First-principles data

## BP₀.₂₅N₀.₇₅ [P2₁/m, #11], randomly mixed alloy
r2SCAN+rVV10 results
remark: The cell didn't keep the structure that is given, since its atoms moved up to 1.9 Å from their sites and it was strained by 19%, so its values are those of a distorted form
mean lengths of the given structures bonds (B–N): 1.45 Å
mean lengths of the given structures bonds (B–P): 1.88 Å

## V₂O₄.₈₇₅Te₀.₁₂₅ [Pmmn, #59], randomly mixed alloy
r2SCAN+rVV10 results
remark: The cell didn't keep the structure that is given, since its atoms moved up to 2.7 Å from their sites, so its values are those of a distorted form
mean lengths of the given structures bonds (V–O): 1.84 Å
mean lengths of the given structures bonds (V–Te): 3.66 Å